Mg4CdSSe4 in Imm2 by r2SCAN -> CBM effective mass 0.22 mₑ
Sr3CaN2Br2 in R-3m by SevenNet-0 (machine-learned potential) -> volume 24.0 Å³ per atom
rhombohedral ordered Sr₁.₅Ca₀.₅NF in R3̄m by r2SCAN -> min. optical phonon freq. at Γ (imag. as negative) -77.71 cm^-1, average high-frequency dielectric constant 4.207, directionally averaged long-wavelength refractive index 2.051
tetragonal InAgAt₄ in I4̄, under biaxial strain of +1.6% in the (001) plane by PBEsol -> min. optical phonon freq. at Γ (imag. as negative) 19.37 cm^-1
monoclinic Ni₅Pt in P2/m by r2SCAN+rVV10 -> DOS near EF (about ±0.4 eV) 1.149 states/eV per atom, spin polarization near the Fermi level -73.47 %, maximum site-projected spin moment 0.860 Bohr magnetons
cubic NbScCaBaO₆ in F4̄3m by WC (remark: doubtful: it includes the strain energy of another functional's geometry) -> mixing energy relative to Ba₂ScNbO₆ and Ca₂ScNbO₆ in the Fm3̄m structure 9.077 meV per atom
hexagonal RhRu in P6̄m2 by HSE06 -> calculated VBM–CBM gap 0.00 eV
hexagonal molybdenum mononitride in P6₃/mmc by r2SCAN -> lattice parameter a 2.845 Å, c-axis lattice parameter 11.39 Å, mass per unit volume 9.142 g/cc, mean nearest-neighbour distance 2.156 Å, shortest Mo–neighbor distance in the first coordination shell 2.137 Å, longest Mo–neighbour distance in the first coordination sphere 2.212 Å [observed: MoN (hexagonal): density 9.18 g/cm³ (theoretical density)]
monoclinic aluminum sulfide in Cm by r2SCAN+D3(BJ) -> volume 19.4 Å³ per atom
cubic Ag₃NaSiSe₄ in P4̄3m, lattice fixed to that of NaAg₃TiSe₄ by HSE06 -> calculated VBM–CBM gap 1.35 eV
tetragonal InPdMg₄ in I422 by PBEsol -> min. optical phonon freq. at Γ (imag. as negative) 90.63 cm^-1
orthorhombic TaZr₂N₃ in Immm by PBEsol (remark: without LO-TO splitting) -> highest optical phonon frequency at Γ 550 cm^-1